Calculated properties

With LAK ΔSCF on r2SCAN geometries, we obtain for a Zn atom (with a share of the trapped electrons; neighbours O at 1.95, 1.99 and 2.04 Å; nearest metal Zn at 2.47 Å; 1.82 Å from the defect) at an O vacancy (charge 0; the missing O was bonded to 1 Ga and 3 Zn; nearest metals Ga at 1.6 Å, Zn at 1.8 Å, Zn at 1.8 Å, Zn at 3.1 Å and Ga at 3.4 Å) in a-InGaZnO4 cooled at a rate of 3 × 10¹² K/s (remark: not checked against measurements; a learned potential made the glass) a core-level Zn 2p binding-energy shift (relative to its element's mean in the defect-free film) of 0.06 eV.